TiMo2Ga9 in Fmmm by BLYP => density of states within about 0.4 eV of the Fermi level 0.420 states/eV per atom
Ga7NP6 in #119 by DD-r2SCANH+SOC => calculated band gap 1.7 eV
PdAuIn2 in #164 by WC => density of states within about 0.2 eV of the Fermi level 0.423 states/eV per atom, mean Fermi velocity 9.174 10⁵ m/s
barium aluminum sulfide in #97 by RPA@r2SCAN => formation energy -1.9 eV per atom